Computed values

| compound | space group | case | theory | result |
|---|---|---|---|---|
| Ga3AlN4 | P-43m | -0.8% biaxial strain in the (001) plane | PET-MAD-S 1.6+D3(BJ) (machine-learned potential) | total energy per atom referenced to zero strain 1.207 meV per atom; ⟨σ∥⟩ (tension positive) -2.250 GPa |
| HgZn3S4 | Pm | +2% biaxial strain in the (010) plane | DFT (PBEsol) | total energy per atom referenced to zero strain 6.350 meV per atom; ⟨σ∥⟩ (tension positive) 2.465 GPa |
| η2-AlCu | C2/m | +2.4% biaxial strain in the (100) plane, other dimensions held | PET-OMat-S (machine-learned potential) | total energy per atom referenced to zero strain 12.11 meV per atom; ⟨σ∥⟩ (tension positive) 5.431 GPa |
| Sc2GaAlS6 | R3, No. 146 | uniaxial ε_[0001] = +2%, ε⊥ = 0 | DFT (PBEsol) | total energy per atom referenced to zero strain 2.906 meV per atom; σ (uniaxial, tension positive) 2.379 GPa |
| SnSi4Ge5 | I-4m2, No. 119 | -3.6% (001) biaxial strain, out-of-plane dimension fixed | DFT (PBEsol) | total energy per atom referenced to zero strain 34.98 meV per atom; ⟨σ∥⟩ (tension positive) -7.376 GPa |
| GeSi2O6 | C2, No. 5 | biaxially strained by -3% in the (001) plane | rigid-ion Morse (force field) | total energy per atom referenced to zero strain 6.098 meV per atom; ⟨σ∥⟩ (tension positive) -2.511 GPa |
| VRuNb2O8 | Immm | +2% biaxial strain in the (001) plane, other dimensions held | MACE-MPA-0 (machine-learned potential) | total energy per atom referenced to zero strain 14.82 meV per atom; ⟨σ∥⟩ (tension positive) 9.796 GPa |
| MoS2 | - | sheet, -2% biaxial strain in its plane | GFN1-xTB (tight binding) | total energy per atom referenced to zero strain 9.101 meV per atom; average in-plane stress (tensile positive) -2.225 N/m |
| MnFe2Ni3 | Pmmm, No. 47 | biaxially strained by +0.75% in the (100) plane | PET-OMat-S (machine-learned potential) | total energy per atom referenced to zero strain 1.351 meV per atom; ⟨σ∥⟩ (tension positive) 2.480 GPa |
| hexagonal boron nitride | - | +1% (0001) biaxial strain, out-of-plane dimension fixed | optB88-vdW | total energy per atom referenced to zero strain 5.919 meV per atom; ⟨σ∥⟩ (tension positive) 10.05 GPa |
| CoCu | P-6m2, No. 187 | ε_[11-20] = -1.6%, uniaxial | PET-OMat-S (machine-learned potential) | total energy per atom referenced to zero strain 2.041 meV per atom; σ (uniaxial, tension positive) -3.661 GPa |
| Hg2SSe | P3m1, No. 156 | -2.25% (0001) biaxial strain, out-of-plane dimension fixed | DFT (PBE) | total energy per atom referenced to zero strain 10.96 meV per atom; ⟨σ∥⟩ (tension positive) -2.604 GPa |
| soda ash (Na2CO3) | C2/m, No. 12 | biaxially strained by -1.5% in the (001) plane | DFT (PBEsol) | total energy per atom referenced to zero strain 1.901 meV per atom; ⟨σ∥⟩ (tension positive) -1.774 GPa |
| HgBr2 | P42/nmc | -1% biaxial strain in the (001) plane | DFT-LDA | total energy per atom referenced to zero strain 0.326 meV per atom; ⟨σ∥⟩ (tension positive) -0.172 GPa |
| Li2PtF6 | P42/mnm | +1% biaxial strain in the (001) plane | DFT (PBE) | total energy per atom referenced to zero strain 0.689 meV per atom; ⟨σ∥⟩ (tension positive) 0.952 GPa |
| LuScO2Br2 | P4mm, No. 99 | biaxially strained by -2.4% in the (001) plane | PBE+D3(BJ) | total energy per atom referenced to zero strain 13.80 meV per atom; ⟨σ∥⟩ (tension positive) -5.056 GPa |